First-principles data

We ran r²SCAN on Pt substituting for Ni in Ir3Ni (space group P4/mmm) (1 in 8) and found that its density of states within about 0.4 eV of the Fermi level is 1.078 states/eV per atom.

We ran LDA on $\mathrm{Ir_{Co}}$ in MgTaRuCo (space group F-43m) (substituted fraction x = 1/8) and found that its density of states within about 0.4 eV of the Fermi level is 0.330 states/eV per atom.

When $\mathrm{Ge_{Ga}}$ in D03 Fe$_{3}$Ga (space group Fm-3m) (substituted fraction x = 1/8) is calculated with GGA-PBEsol, the density of states within about 0.4 eV of the Fermi level is 0.927 states/eV per atom, the spin polarisation near the Fermi level is -29.27 %, the net spin moment of the cell is 47.2 μB and the largest spin moment on one atom is 2.465 μB.

We ran optPBE-vdW on $\mathrm{H_{i}}^{0}$ in Fe$_{2}$Pt$_{3}$Ni$_{3}$ (space group Pmmm) (cell size N$_{atoms}$ = 32) and found that its density of states within about 0.4 eV of the Fermi level is 0.992 states/eV per atom, its spin polarisation near the Fermi level is -53.42 %, its net spin moment of the cell is 37.09 μB and its largest spin moment on one atom is 3.039 μB.